Simulation summary

crystal	case	method	remark	result
reaction NiCp(NO)(g) + 2 SiH4(g) → NiSi2(s) + CpH(g) + H2(g) + NH3(g) + H2O(g)	-	rev-vdW-DF2	this method missed its lab check, putting depositions too far uphill	electronic reaction energy -4.63 eV; reaction free energy with each gas at 1 bar (200 °C) -4.78 eV; reaction free energy with each gas at 1 bar (300 °C) -4.90 eV; reaction free energy with each gas at 1 bar (400 °C) -5.01 eV
excess oxygen atom in a-TiN	one simulated sample, most stable site, local environment of Ti at 1.95, 1.99, 2.02 and 2.05 Å, neglecting zero-point motion	RPBE on rescaled r2SCAN geometries	not checked against measurements; a learned potential made the glass	solution energy at the most stable site (per atom, from triplet O2 gas) -3.97 eV